{"formula": "Ca2P2O7", "sg": "No. 14", "case": "valence-band holes", "xc": "HSE06 with spin–orbit coupling", "remark": "The holes are so heavy that they may hop rather than move in bands, which the calculation assumes", "Seebeck coefficient at 300 K (doping 1e+18 per cm³) [μV/K]": 764, "Seebeck coefficient at 300 K (doping 1e+19 per cm³) [μV/K]": 565, "Seebeck coefficient at 300 K (doping 1e+20 per cm³) [μV/K]": 367, "Seebeck coefficient at 300 K (doping 1e+21 per cm³) [μV/K]": 165}
{"formula": "Sc2Te3", "sg": "No. 163", "case": "valence-band holes", "xc": "r²SCAN with spin–orbit coupling", "remark": "The undoped crystal's own electrons and holes change the coefficient by 10 μV/K or more up to 10¹⁸ per cm³ at 300 K, up to 10¹⁹ at 600 K and up to 10²⁰ at 900 K, and the second set's often at heavier doping and lower temperature too. Those values hang on the gap, and on giving electrons and holes the same relaxation time. r2SCAN usually makes a gap too narrow. HSE06 gives these bands a gap of 0.54 eV", "Seebeck coefficient at 300 K (doping 1e+18 per cm³) [μV/K]": 277, "Seebeck coefficient at 300 K (doping 1e+19 per cm³) [μV/K]": 159, "Seebeck coefficient at 300 K (doping 1e+20 per cm³) [μV/K]": 52}
{"formula": "GaScBa2O5", "sg": "No. 74", "case": "valence-band holes", "xc": "r²SCAN with spin–orbit coupling", "Seebeck coefficient at 300 K (doping 1e+18 per cm³) [μV/K]": 596, "Seebeck coefficient at 300 K (doping 1e+19 per cm³) [μV/K]": 398, "Seebeck coefficient at 300 K (doping 1e+20 per cm³) [μV/K]": 208, "Seebeck coefficient at 300 K (doping 1e+21 per cm³) [μV/K]": 78}
{"formula": "AlGa4Sb5", "sg": "No. 160", "case": "n-type carriers", "xc": "HSE06 with spin–orbit coupling", "Seebeck coefficient at 300 K (doping 1e+18 per cm³) [μV/K]": -177, "Seebeck coefficient at 300 K (doping 1e+19 per cm³) [μV/K]": -149, "Seebeck coefficient at 300 K (doping 1e+20 per cm³) [μV/K]": -80}
{"formula": "AgBi3S5", "sg": "C2/m", "case": "electrons", "xc": "r²SCAN with spin–orbit coupling", "remark": "The undoped crystal's own electrons and holes change the coefficient by 10 μV/K or more up to 10¹⁹ per cm³ at 600 K and up to 10¹⁹ at 900 K, and the second set's often at heavier doping and lower temperature too. Those values hang on the gap, and on giving electrons and holes the same relaxation time. r2SCAN usually makes a gap too narrow. HSE06 gives these bands a gap of 0.64 eV", "Seebeck coefficient at 300 K (doping 1e+18 per cm³) [μV/K]": -430, "Seebeck coefficient at 300 K (doping 1e+19 per cm³) [μV/K]": -239, "Seebeck coefficient at 300 K (doping 1e+20 per cm³) [μV/K]": -86, "Seebeck coefficient at 300 K (doping 1e+21 per cm³) [μV/K]": -13}
{"formula": "La2Al4O9", "sg": "Pbam", "case": "electrons", "xc": "r²SCAN with spin–orbit coupling", "Seebeck coefficient at 300 K (doping 1e+18 per cm³) [μV/K]": -675, "Seebeck coefficient at 300 K (doping 1e+19 per cm³) [μV/K]": -478, "Seebeck coefficient at 300 K (doping 1e+20 per cm³) [μV/K]": -287, "Seebeck coefficient at 300 K (doping 1e+21 per cm³) [μV/K]": -122}
{"formula": "AlSb", "case": "valence-band holes", "xc": "r²SCAN with spin–orbit coupling", "Seebeck coefficient at 300 K (doping 1e+18 per cm³) [μV/K]": 433, "Seebeck coefficient at 300 K (doping 1e+19 per cm³) [μV/K]": 241, "Seebeck coefficient at 300 K (doping 1e+20 per cm³) [μV/K]": 90, "Seebeck coefficient at 300 K (doping 1e+21 per cm³) [μV/K]": 31}
{"formula": "CdHgS2", "sg": "No. 160", "case": "valence-band holes", "xc": "HSE06 with spin–orbit coupling", "Seebeck coefficient at 300 K (doping 1e+18 per cm³) [μV/K]": 558, "Seebeck coefficient at 300 K (doping 1e+19 per cm³) [μV/K]": 362, "Seebeck coefficient at 300 K (doping 1e+20 per cm³) [μV/K]": 181, "Seebeck coefficient at 300 K (doping 1e+21 per cm³) [μV/K]": 58}
{"formula": "Ga2BaSb2O7", "sg": "No. 155", "case": "valence-band holes", "xc": "r²SCAN with spin–orbit coupling", "Seebeck coefficient at 300 K (doping 1e+18 per cm³) [μV/K]": 598, "Seebeck coefficient at 300 K (doping 1e+19 per cm³) [μV/K]": 402, "Seebeck coefficient at 300 K (doping 1e+20 per cm³) [μV/K]": 226, "Seebeck coefficient at 300 K (doping 1e+21 per cm³) [μV/K]": 127}
{"formula": "KAuS2O8", "sg": "No. 15", "case": "n-type carriers", "xc": "HSE06 with spin–orbit coupling", "remark": "The electrons are so heavy that they may hop rather than move in bands, which the calculation assumes", "Seebeck coefficient at 300 K (doping 1e+18 per cm³) [μV/K]": -743, "Seebeck coefficient at 300 K (doping 1e+19 per cm³) [μV/K]": -545, "Seebeck coefficient at 300 K (doping 1e+20 per cm³) [μV/K]": -347, "Seebeck coefficient at 300 K (doping 1e+21 per cm³) [μV/K]": -155}
{"formula": "Be2CaAs2", "sg": "No. 164", "case": "valence-band holes", "xc": "r²SCAN with spin–orbit coupling", "remark": "The undoped crystal's own electrons and holes change the coefficient by 10 μV/K or more up to 10¹⁸ per cm³ at 900 K, and the second set's often at heavier doping and lower temperature too. Those values hang on the gap, and on giving electrons and holes the same relaxation time. r2SCAN usually makes a gap too narrow. HSE06 gives these bands a gap of 1.14 eV", "Seebeck coefficient at 300 K (doping 1e+18 per cm³) [μV/K]": 333, "Seebeck coefficient at 300 K (doping 1e+19 per cm³) [μV/K]": 160, "Seebeck coefficient at 300 K (doping 1e+20 per cm³) [μV/K]": 73}
{"formula": "ZnN6", "sg": "No. 5", "case": "n-type carriers", "xc": "r²SCAN with spin–orbit coupling", "Seebeck coefficient at 300 K (doping 1e+18 per cm³) [μV/K]": -621, "Seebeck coefficient at 300 K (doping 1e+19 per cm³) [μV/K]": -424, "Seebeck coefficient at 300 K (doping 1e+20 per cm³) [μV/K]": -231, "Seebeck coefficient at 300 K (doping 1e+21 per cm³) [μV/K]": -58}
{"formula": "AgAsO3", "sg": "C2/m", "case": "holes", "xc": "HSE06 with spin–orbit coupling", "Seebeck coefficient at 300 K (doping 1e+18 per cm³) [μV/K]": 621, "Seebeck coefficient at 300 K (doping 1e+19 per cm³) [μV/K]": 422, "Seebeck coefficient at 300 K (doping 1e+20 per cm³) [μV/K]": 227, "Seebeck coefficient at 300 K (doping 1e+21 per cm³) [μV/K]": 66}
{"formula": "wurtzite CdTe", "case": "n-type carriers", "xc": "r²SCAN with spin–orbit coupling", "Seebeck coefficient at 300 K (doping 1e+18 per cm³) [μV/K]": -198, "Seebeck coefficient at 300 K (doping 1e+19 per cm³) [μV/K]": -64}
{"formula": "scheelite-type BiAsO4", "case": "valence-band holes", "xc": "r²SCAN with spin–orbit coupling", "Seebeck coefficient at 300 K (doping 1e+18 per cm³) [μV/K]": 634, "Seebeck coefficient at 300 K (doping 1e+19 per cm³) [μV/K]": 437, "Seebeck coefficient at 300 K (doping 1e+20 per cm³) [μV/K]": 245, "Seebeck coefficient at 300 K (doping 1e+21 per cm³) [μV/K]": 92}
{"formula": "Th3N4", "sg": "No. 166", "case": "valence-band holes", "xc": "r²SCAN with spin–orbit coupling", "Seebeck coefficient at 300 K (doping 1e+18 per cm³) [μV/K]": 630, "Seebeck coefficient at 300 K (doping 1e+19 per cm³) [μV/K]": 431, "Seebeck coefficient at 300 K (doping 1e+20 per cm³) [μV/K]": 233, "Seebeck coefficient at 300 K (doping 1e+21 per cm³) [μV/K]": 57}
{"formula": "Ba2GeTe2S2", "sg": "No. 11", "case": "n-type carriers", "xc": "HSE06 with spin–orbit coupling", "Seebeck coefficient at 300 K (doping 1e+18 per cm³) [μV/K]": -447, "Seebeck coefficient at 300 K (doping 1e+19 per cm³) [μV/K]": -254, "Seebeck coefficient at 300 K (doping 1e+20 per cm³) [μV/K]": -102, "Seebeck coefficient at 300 K (doping 1e+21 per cm³) [μV/K]": -26}
{"formula": "TaGaO4", "sg": "No. 109", "case": "n-type carriers", "xc": "r²SCAN with spin–orbit coupling", "Seebeck coefficient at 300 K (doping 1e+18 per cm³) [μV/K]": -505, "Seebeck coefficient at 300 K (doping 1e+19 per cm³) [μV/K]": -309, "Seebeck coefficient at 300 K (doping 1e+20 per cm³) [μV/K]": -131, "Seebeck coefficient at 300 K (doping 1e+21 per cm³) [μV/K]": -34}
{"formula": "Hf4Ba5S13", "sg": "No. 139", "case": "valence-band holes", "xc": "r²SCAN with spin–orbit coupling", "remark": "The undoped crystal's own electrons and holes change the coefficient by 10 μV/K or more up to 10¹⁹ per cm³ at 900 K, and the second set's often at heavier doping and lower temperature too. Those values hang on the gap, and on giving electrons and holes the same relaxation time. r2SCAN usually makes a gap too narrow. HSE06 gives these bands a gap of 1.37 eV", "Seebeck coefficient at 300 K (doping 1e+18 per cm³) [μV/K]": 658, "Seebeck coefficient at 300 K (doping 1e+19 per cm³) [μV/K]": 461, "Seebeck coefficient at 300 K (doping 1e+20 per cm³) [μV/K]": 270, "Seebeck coefficient at 300 K (doping 1e+21 per cm³) [μV/K]": 88}
{"formula": "CdC2O2N2H6I2", "sg": "P-1", "case": "electrons", "xc": "r²SCAN with spin–orbit coupling", "Seebeck coefficient at 300 K (doping 1e+18 per cm³) [μV/K]": -607, "Seebeck coefficient at 300 K (doping 1e+19 per cm³) [μV/K]": -409, "Seebeck coefficient at 300 K (doping 1e+20 per cm³) [μV/K]": -214, "Seebeck coefficient at 300 K (doping 1e+21 per cm³) [μV/K]": -59}
{"formula": "Cu2C3N3H3I2", "sg": "No. 36", "case": "n-type carriers", "xc": "HSE06 with spin–orbit coupling", "Seebeck coefficient at 300 K (doping 1e+18 per cm³) [μV/K]": -646, "Seebeck coefficient at 300 K (doping 1e+19 per cm³) [μV/K]": -448, "Seebeck coefficient at 300 K (doping 1e+20 per cm³) [μV/K]": -256, "Seebeck coefficient at 300 K (doping 1e+21 per cm³) [μV/K]": -94}
{"formula": "Sr3BO3As", "sg": "No. 194", "case": "valence-band holes", "xc": "r²SCAN with spin–orbit coupling", "Seebeck coefficient at 300 K (doping 1e+18 per cm³) [μV/K]": 693, "Seebeck coefficient at 300 K (doping 1e+19 per cm³) [μV/K]": 494, "Seebeck coefficient at 300 K (doping 1e+20 per cm³) [μV/K]": 295, "Seebeck coefficient at 300 K (doping 1e+21 per cm³) [μV/K]": 94}
{"formula": "Bi4V2O11", "sg": "Cm", "case": "electrons", "xc": "r²SCAN with spin–orbit coupling", "Seebeck coefficient at 300 K (doping 1e+18 per cm³) [μV/K]": -562, "Seebeck coefficient at 300 K (doping 1e+19 per cm³) [μV/K]": -365, "Seebeck coefficient at 300 K (doping 1e+20 per cm³) [μV/K]": -184, "Seebeck coefficient at 300 K (doping 1e+21 per cm³) [μV/K]": -65}
{"formula": "C4H5ON2I", "sg": "No. 2", "case": "n-type carriers", "xc": "HSE06 with spin–orbit coupling", "Seebeck coefficient at 300 K (doping 1e+18 per cm³) [μV/K]": -654, "Seebeck coefficient at 300 K (doping 1e+19 per cm³) [μV/K]": -456, "Seebeck coefficient at 300 K (doping 1e+20 per cm³) [μV/K]": -261, "Seebeck coefficient at 300 K (doping 1e+21 per cm³) [μV/K]": -87}
{"formula": "rock-salt SnSe", "sg": "No. 225", "case": "n-type carriers", "xc": "r²SCAN with spin–orbit coupling", "remark": "The undoped crystal's own electrons and holes change the coefficient by 10 μV/K or more up to 10¹⁸ per cm³ at 300 K, up to 10¹⁹ at 600 K and up to 10²⁰ at 900 K, and the second set's often at heavier doping and lower temperature too. Those values hang on the gap, and on giving electrons and holes the same relaxation time. r2SCAN usually makes a gap too narrow. HSE06 gives these bands a gap of 0.20 eV", "Seebeck coefficient at 300 K (doping 1e+18 per cm³) [μV/K]": -266, "Seebeck coefficient at 300 K (doping 1e+19 per cm³) [μV/K]": -278, "Seebeck coefficient at 300 K (doping 1e+20 per cm³) [μV/K]": -102, "Seebeck coefficient at 300 K (doping 1e+21 per cm³) [μV/K]": -27}
{"formula": "AgGaSeS", "sg": "Cc", "case": "electrons", "xc": "r²SCAN with spin–orbit coupling", "Seebeck coefficient at 300 K (doping 1e+18 per cm³) [μV/K]": -248, "Seebeck coefficient at 300 K (doping 1e+19 per cm³) [μV/K]": -91, "Seebeck coefficient at 300 K (doping 1e+20 per cm³) [μV/K]": -25}
{"formula": "ZnCu2SiTe2Se2", "sg": "No. 5", "case": "valence-band holes", "xc": "r²SCAN with spin–orbit coupling", "remark": "The undoped crystal's own electrons and holes change the coefficient by 10 μV/K or more up to 10¹⁸ per cm³ at 600 K and up to 10¹⁹ at 900 K, and the second set's often at heavier doping and lower temperature too. Those values, of which some even have their sign reversed, hang on the gap, and on giving electrons and holes the same relaxation time. r2SCAN usually makes a gap too narrow. HSE06 gives these bands a gap of 1.24 eV", "Seebeck coefficient at 300 K (doping 1e+18 per cm³) [μV/K]": 452, "Seebeck coefficient at 300 K (doping 1e+19 per cm³) [μV/K]": 271, "Seebeck coefficient at 300 K (doping 1e+20 per cm³) [μV/K]": 133, "Seebeck coefficient at 300 K (doping 1e+21 per cm³) [μV/K]": 56}
{"formula": "In2Ba2O5", "sg": "No. 123", "case": "n-type carriers", "xc": "HSE06 with spin–orbit coupling", "Seebeck coefficient at 300 K (doping 1e+18 per cm³) [μV/K]": -317, "Seebeck coefficient at 300 K (doping 1e+19 per cm³) [μV/K]": -139, "Seebeck coefficient at 300 K (doping 1e+20 per cm³) [μV/K]": -37}
{"formula": "wurtz-stannite HgCu2SiSe4", "case": "n-type carriers", "xc": "HSE06 with spin–orbit coupling", "Seebeck coefficient at 300 K (doping 1e+18 per cm³) [μV/K]": -229, "Seebeck coefficient at 300 K (doping 1e+19 per cm³) [μV/K]": -82, "Seebeck coefficient at 300 K (doping 1e+20 per cm³) [μV/K]": -24}
{"formula": "Ba2SiP2", "sg": "No. 14", "case": "n-type carriers", "xc": "r²SCAN with spin–orbit coupling", "remark": "The undoped crystal's own electrons and holes change the coefficient by 10 μV/K or more up to 10¹⁸ per cm³ at 600 K and up to 10¹⁹ at 900 K, and the second set's often at heavier doping and lower temperature too. Those values hang on the gap, and on giving electrons and holes the same relaxation time. r2SCAN usually makes a gap too narrow. HSE06 gives these bands a gap of 0.80 eV", "Seebeck coefficient at 300 K (doping 1e+18 per cm³) [μV/K]": -462, "Seebeck coefficient at 300 K (doping 1e+19 per cm³) [μV/K]": -268, "Seebeck coefficient at 300 K (doping 1e+20 per cm³) [μV/K]": -107, "Seebeck coefficient at 300 K (doping 1e+21 per cm³) [μV/K]": -32}
{"formula": "α-quartz SiO2", "sg": "No. 154", "case": "n-type carriers", "xc": "r²SCAN with spin–orbit coupling", "Seebeck coefficient at 300 K (doping 1e+18 per cm³) [μV/K]": -404, "Seebeck coefficient at 300 K (doping 1e+19 per cm³) [μV/K]": -213, "Seebeck coefficient at 300 K (doping 1e+20 per cm³) [μV/K]": -68}
{"formula": "Au2B2SeS3", "sg": "No. 5", "case": "n-type carriers", "xc": "HSE06 with spin–orbit coupling", "Seebeck coefficient at 300 K (doping 1e+18 per cm³) [μV/K]": -349, "Seebeck coefficient at 300 K (doping 1e+19 per cm³) [μV/K]": -165, "Seebeck coefficient at 300 K (doping 1e+20 per cm³) [μV/K]": -48}